First-principles data

At the DFT-r2SCAN level, orthorhombic V₂Zn₂Ga [Cmcm, No. 63] shows a per-atom electron population of the occupied Ga(4p) states of 2.8 and an occupied Ga 4p band centre relative to E_F of -3.21 eV.